Computed values

- KNbO2 in #11: r2SCAN+rVV10 incompressibility 139 GPa
- AlTiSbO6 in P42nm: DFT (r2SCAN) incompressibility 227 GPa
- CsCaSb in P4/nmm: r2SCAN+rVV10 incompressibility 20 GPa
- Ni2Se3 in #60: r2SCAN+rVV10 incompressibility 102 GPa
- Mn8Sb16O33 in #1: r2SCAN+U incompressibility 51 GPa
- SrCuZnGaS4 in #9: DFT (r2SCAN) incompressibility 56 GPa
- GdGa in Cmcm: DFT (r2SCAN) incompressibility 67 GPa
- Ba5Al4Ge2O7 in #163: DFT (r2SCAN) incompressibility 54 GPa